Computed values

Ti₂VO₄ (No. 43) by r2SCAN+U+rVV10 → shear elastic modulus 87 GPa, Young's modulus E 225 GPa
Ta4CoBe (P4/mcc) by r²SCAN → shear elastic modulus 97 GPa, Young's modulus E 253 GPa
rhombohedral KNbO₃ by r²SCAN → shear elastic modulus 41 GPa, Young's modulus E 111 GPa
Ba6Mg11F34 (P-1) by r²SCAN → shear elastic modulus 38 GPa, Young's modulus E 96 GPa
LaSbO4 (P21/c) by r2SCAN+rVV10 → shear elastic modulus 61 GPa, Young's modulus E 162 GPa
Ca₁₂(SeO)(O₂)₅F₁₂ (No. 1) by r²SCAN → shear elastic modulus 36 GPa, Young's modulus E 94 GPa
Y₅Nb₂O₁₂ (No. 2) by r²SCAN → shear elastic modulus 74 GPa, Young's modulus E 191 GPa
Gd₃FeO₆ (No. 36) by r²SCAN → shear elastic modulus 60 GPa, Young's modulus E 158 GPa
PdGeSb (No. 14) by r2SCAN+rVV10 → shear elastic modulus 50 GPa, Young's modulus E 129 GPa
Sc₄Fe₃Ga₁₆ (No. 123) by r²SCAN → shear elastic modulus 52 GPa, Young's modulus E 132 GPa
Li2PdBr4 (Cmce) by r2SCAN+rVV10 → shear elastic modulus 15 GPa, Young's modulus E 38 GPa
Au(SO₂)(AsF₆) (No. 14) by r²SCAN → shear elastic modulus 4 GPa, Young's modulus E 9 GPa
Ti₃SnN (No. 63) by r²SCAN → shear elastic modulus 70 GPa, Young's modulus E 182 GPa
Mg₃Nb₆O₁₁ (No. 164) by GGA-PBEsol → shear elastic modulus 89 GPa, Young's modulus E 231 GPa
Ti2GeN (P63/mmc) by r²SCAN → shear elastic modulus 95 GPa, Young's modulus E 242 GPa
ordered Gd₃In₀.₁₂₅Ga₀.₈₇₅O₆ (No. 8) by r²SCAN → shear elastic modulus 61 GPa, Young's modulus E 161 GPa